Computed values

Q: What does r2SCAN meta-GGA give for wurtzite ZnO with Be on 8.33% of the cation sites ((0001) film at 0% biaxial strain, one quasi-random Zn44Be4O48 cell) (remark: not checked against measurements)?
A: The stiffened longitudinal acoustic velocity along c is 6.66 km s⁻¹.